First-principles data

Within r2SCAN, a D019 Mn3Ge(10-10) slab (MnGe termination above 2 Mn) is found to have an outer atoms move out from slab middle (Mn) of 0.14 Å and an outer atoms move out from slab middle (Ge) of 0.09 Å.

Within HSE06, a GaF3(11-20) slab in R-3c (2 F termination above F, from the bulk band edges) is found to have an electron affinity of 5.8 eV.

Within r2SCAN with HSE06 band edges, substitutional chlorine on the oxygen site (Cl_O) in NaZnPO4 in P2_1/c (site 4e at 0.31 0.64 0.09) is found to have a zero phonon line (hole capture at charge -1) of 3.50 eV, a relaxation energy (hole capture at charge -1) of 1.78 eV, a mean phonon energy (hole capture at charge -1) of 48 meV, a classical barrier to nonradiative capture (hole capture at charge -1) of 0.42 eV, an emission peak if radiative (hole capture at charge -1) of 1.72 eV and an emission width at 300 K (hole capture at charge -1) of 0.80 eV.

The (10-1) surface of CuSnF6 in P-1 (ending in half a plane of F over 2 F, CuSn, 2 F and 2 F, from the bulk band edges) was studied in r2SCAN, where its electron affinity equals 6.8 eV.